First-principles data

- HF-mediated Si–N bond breaking with H3O⁺ participation in the Si(NHSiH3)(OH)2-NHSiH3 cluster model of SiN_x in aqueous media, associative reaction path, 1 M etchant as a preformed complex, 3 added explicit waters: ωB97M-V/SMD//B3LYP-D4 (remark: this method missed its lab check; rough, as its top isn't a saddle; ωB97M-V's Si-N barriers are far below those from measured etch rates) Gibbs energy barrier at 25 °C (largest rise from the reactants or any minimum reached first) 37.5 kJ/mol, log10 of the Eyring rate per bond in s⁻¹ (25 °C, 1 mol/L of preassociated etchant) 6.2
- aqueous cleavage of the Si-O bond of Si(CH2Cl)(OH)2-OSiH3 (a cluster model of a low-k film or a silane's monolayer) by HF, microsolvated by 3 extra waters, 1 mol/L etchant, associative route: ωB97M-V/SMD//B3LYP-D4 (remark: this method missed its lab check) Gibbs energy barrier at 25 °C (largest rise from the reactants or any minimum reached first) 54.6 kJ/mol, log10 of the Eyring rate per bond in s⁻¹ (25 °C, 1 mol/L of etchant) 3.2, log10 of the second-order Eyring rate constant per bond in L mol⁻¹ s⁻¹ (25 °C, dilute limit) 3.2